Computed values

r2SCAN run on Ag2FeGeSe4 (Pmn21) finished: valence-band separation E_v1 − E_v2 within the VBM spin channel = 0.00 eV
r2SCAN+U run on Li3Co4O8 (R-3m) finished: valence-band separation E_v1 − E_v2 within the VBM spin channel = 0.11 eV
r2SCAN run on CmCl3 (P63/m) finished: valence-band separation E_v1 − E_v2 within the VBM spin channel = 0.00 eV
r2SCAN+rVV10 run on LaCm3O4Br4 (Amm2) finished: valence-band separation E_v1 − E_v2 within the VBM spin channel = 0.03 eV
r2SCAN+U+rVV10 run on ordered Cs1.5Rb0.5MnBr4 (P-3m1) finished: valence-band separation E_v1 − E_v2 within the VBM spin channel = 0.00 eV
r2SCAN+U run on NiSbO2 (C2221) finished: valence-band separation E_v1 − E_v2 within the VBM spin channel = 0.11 eV
r2SCAN+U run on Mg2TiO2(BO3) (Pbam) finished: valence-band separation E_v1 − E_v2 within the VBM spin channel = 0.00 eV
r2SCAN+U run on BaV(PO4)2 (C2/m) finished: valence-band separation E_v1 − E_v2 within the VBM spin channel = 0.69 eV
r2SCAN+rVV10 run on NaCmSe2 (R-3m) finished: valence-band separation E_v1 − E_v2 within the VBM spin channel = 0.00 eV
r2SCAN+U run on RbU(PO4)2 (P-3m1) finished: valence-band separation E_v1 − E_v2 within the VBM spin channel = 0.00 eV, depth of the opposite-spin valence-band top below the VBM = 0.09 eV
r2SCAN run on CeHTe (P-6m2) finished: valence-band separation E_v1 − E_v2 within the VBM spin channel = 0.00 eV
r2SCAN run on CaMnSe2 (P-3m1) finished: valence-band separation E_v1 − E_v2 within the VBM spin channel = 0.12 eV